Simulation summary

According to r²SCAN+rVV10, the etch step (*O)3SiF + FNO(g) → (*O)2SiF2 + *ONO (FNO breaking the Si-O back bond) on amorphous SiO2 with 4.1 F per nm² (at the Si that starts bonded to F at 1.56, O at 1.61, O at 1.62 and O at 1.64 Å, whose 1.64 Å bond breaks, 1.45 nm² cell) (remark: this method missed its lab check on barriers; a lower path may exist; one patch of a glass that a learned potential made; one site of one small amorphous model; the surface is metastable, as it has a lower form) has an activation energy from the adsorbed state of 0.74 eV, a barrier height relative to the separated reactants of 0.29 eV, a reverse barrier of 1.58 eV and an overall forward barrier (maximum energy rise between any two states in reaction order) of 0.74 eV.